crystal, symmetry, case, theory, remark, hole effective mass (harmonic mean over directions) [m0]
ordered W0.5Mo0.5O3, "Imma, No. 74", -, r2SCAN, doubtful, 1.601
Cd3ZnSe2Te2, "Cm, No. 8", uniaxial strain ε = -3% along [001], GLLB-SC, -, 0.221
Zr3Ge3N8, "R3, No. 146", -, GLLB-SC, doubtful, 3.176
CdZnCl2Br2, "Cm, No. 8", "biaxial ε_∥ = +2%, (100) plane", PBE+D3(BJ), doubtful, 1.423
AlVSe4, "I-4, No. 82", -, PBEsol, doubtful: the gap is so narrow that the bands may be inverted, 0.560
ordered AlP0.6As0.4, "R3m, No. 160", using the Ga5P3As2 cell parameters, PBEsol, -, 0.348
Sr2ZrSnO6, "P4/mmm, No. 123", using the Ba2ZrSnO6 cell parameters, AM05, doubtful, 1.211
ordered In0.5Ga0.5Se, "R3m, No. 160", -, PBEsol+D3(BJ), -, 0.121